DFT results

| Formula | Space group | System | Method | Density of states within about 0.2 eV of the Fermi level [states/eV per atom] |
|---|---|---|---|---|
| Pt2ZrSi2 | I4/mmm | constrained to the ZrNi2Si2 lattice | r2SCAN | 0.506 |